With r²SCAN, we obtain for SrMg2CoGa (space group P4/mmm) an electrons per atom (filled shells, Co 3d) of 8.1, a band centre from the Fermi level (filled shells, Co 3d) of -2.06 eV, an electrons per atom (filled shells, Ga 4s) of 1.6, a band centre from the Fermi level (filled shells, Ga 4s) of -6.24 eV, an electrons per atom (filled shells, Ga 4p) of 3.2 and a band centre from the Fermi level (filled shells, Ga 4p) of -2.22 eV. With r²SCAN, we obtain for La3Cu3Zn (space group Cmcm) an electrons per atom (filled shells, Zn 3d) of 9.9 and a band centre from the Fermi level (filled shells, Zn 3d) of -7.20 eV. Calculations on Tl2BaTiS4 (space group Pmn21) with r2SCAN+rVV10 yield an electrons per atom (filled shells, Tl 6s) of 1.8, a band centre from the valence band top (filled shells, Tl 6s) of -4.18 eV, an electrons per atom (filled shells, Tl 6p) of 1.1, an electrons per atom (filled shells, Ba 5p) of 6.0, a band centre from the valence band top (filled shells, Ba 5p) of -12.55 eV and an electrons per atom (filled shells, Ti 3d) of 2.6. Calculations on CsAgGa2I8 (space group P-3) with r2SCAN+rVV10 yield an electrons per atom (filled shells, Cs 5p) of 6.0, a band centre from the valence band top (filled shells, Cs 5p) of -7.64 eV, an electrons per atom (filled shells, Ag 4d) of 9.9, a band centre from the valence band top (filled shells, Ag 4d) of -2.69 eV, an electrons per atom (filled shells, Ga 4s) of 1.1 and a band centre from the valence band top (filled shells, Ga 4s) of -7.08 eV. With r²SCAN, we obtain for HfZrAuC (space group R3m) an electrons per atom (filled shells, C 2p) of 3.3 and a band centre from the Fermi level (filled shells, C 2p) of -3.38 eV. Calculations on La5Pt2Si2 (space group Cmce) with r²SCAN yield an electrons per atom (filled shells, La 5d) of 2.1, a band centre from the Fermi level (filled shells, La 5d) of -2.13 eV, an electrons per atom (filled shells, La 4f) of 0.2, a band centre from the Fermi level (filled shells, La 4f) of -1.89 eV, an electrons per atom (filled shells, Pt 5d) of 8.9 and a band centre from the Fermi level (filled shells, Pt 5d) of -3.45 eV. With r²SCAN, we obtain for CsOsIrP2 (space group I-4m2) an electrons per atom (filled shells, Cs 5p) of 6.0, a band centre from the Fermi level (filled shells, Cs 5p) of -9.47 eV, an electrons per atom (filled shells, Os 5d) of 7.2, a band centre from the Fermi level (filled shells, Os 5d) of -2.95 eV, an electrons per atom (filled shells, Ir 5d) of 8.1 and a band centre from the Fermi level (filled shells, Ir 5d) of -3.54 eV. With r²SCAN, we obtain for SrCaMgAl (space group F-43m) an electrons per atom (filled shells, Al 3p) of 3.5 and a band centre from the Fermi level (filled shells, Al 3p) of -1.08 eV. Calculations on CeNi2Si2 (space group I4/mmm) with r²SCAN yield an electrons per atom (filled shells, Si 3p) of 2.9 and a band centre from the Fermi level (filled shells, Si 3p) of -3.34 eV. With r²SCAN, we obtain for Sr3Ni2Zn2As4 (space group P-3m1) an electrons per atom (filled shells, As 4p) of 4.6 and a band centre from the Fermi level (filled shells, As 4p) of -2.70 eV. Calculations on Ca6Se5 (space group C2/m) with r2SCAN+rVV10 yield an electrons per atom (filled shells, Se 4p) of 5.4 and a band centre from the valence band top (filled shells, Se 4p) of -3.67 eV. Calculations on PbSc2NpO8 (space group Cmmm) with r²SCAN yield an electrons per atom (filled shells, Np 6d) of 1.6, a band centre from the valence band top (filled shells, Np 6d) of -3.71 eV, an electrons per atom (filled shells, Np 5f) of 3.6, a band centre from the valence band top (filled shells, Np 5f) of -1.64 eV, an electrons per atom (filled shells, O 2p) of 4.8 and a band centre from the valence band top (filled shells, O 2p) of -2.39 eV. Calculations on LaTaON2 (lanthanum tantalum oxynitride) (space group P2_1/c) with r²SCAN yield an electrons per atom (filled shells, La 5d) of 1.2, a band centre from the valence band top (filled shells, La 5d) of -2.94 eV, an electrons per atom (filled shells, La 4f) of 0.2, a band centre from the valence band top (filled shells, La 4f) of -1.84 eV, an electrons per atom (filled shells, Ta 5d) of 2.5 and a band centre from the valence band top (filled shells, Ta 5d) of -3.62 eV. With r2SCAN+rVV10, we obtain for Na3CeBi3Se8 (space group R-3m) an electrons per atom (filled shells, Se 4p) of 4.7 and a band centre from the valence band top (filled shells, Se 4p) of -1.57 eV. With r2SCAN+rVV10, we obtain for C18H17N3O (space group P2_1/m) an electrons per atom (filled shells, C 2p) of 2.8, a band centre from the valence band top (filled shells, C 2p) of -5.00 eV, an electrons per atom (filled shells, H 1s) of 0.7, a band centre from the valence band top (filled shells, H 1s) of -5.64 eV, an electrons per atom (filled shells, O 2p) of 4.7 and a band centre from the valence band top (filled shells, O 2p) of -2.79 eV. Calculations on K2PrI5 (space group Pnma) with r2SCAN+rVV10 yield an electrons per atom (filled shells, K 3p) of 6.0, a band centre from the valence band top (filled shells, K 3p) of -12.72 eV, an electrons per atom (filled shells, Pr 5d) of 1.8, an electrons per atom (filled shells, I 5p) of 5.5 and a band centre from the valence band top (filled shells, I 5p) of -1.23 eV.